First-principles data

Zr4AsN2S (P-6m2), neutral nitrogen interstitial, pure-element reservoirs, 32-atom supercell by r2SCAN+SOC (remark: doubtful: it includes the strain energy of another functional's geometry) -> E_form 2.69 eV
ScSeCl (Pmmn), 2D sheet, 1L by HSE06+D3 (remark: doubtful: two programs disagree under rVV10) -> electron band mass 1.54 mₑ
Cd2HfSnO6 (R3), aluminum at the tin position, sublattice concentration 1/4 by LDA (remark: doubtful: it includes the strain energy of another functional's geometry) -> ΔE_sub -1.73 eV
HfP2S6 (Fdd2), Te substituting for P, 1 in 8 by HSE06 (remark: doubtful: it includes the strain energy of another functional's geometry) -> ΔE_sub 2.65 eV
CdZn7S8 (Pm), phosphorus at the sulfur position (site 6 of 8), sublattice concentration 1/16 by r²SCAN -> ΔE_sub 2.47 eV
SrPd4Si (Pmma), neutral missing silicon atom, supercell size: 24 atoms by HSE06 -> density of states within about 0.4 eV of the Fermi energy 0.325 states/eV per atom
SrPdIn2Ga2 (Cmc21) by r²SCAN -> ρ_calc 6.959 g/cc, mean nearest-neighbour distance 2.799 angstrom, lattice parameter a 4.435 angstrom, unit-cell parameter b 16.90 angstrom, lattice parameter c 7.170 angstrom, nearest-neighbor distance averaged over In atoms 2.698 angstrom
Ir2Pd2Co3NiSi4 (Fmm2) by PBEsol -> longitudinal sound speed in the polycrystalline material 5.680 km s⁻¹, polycrystalline transverse sound velocity 2.697 km s⁻¹, Debye characteristic temperature from elastic data 392.3 K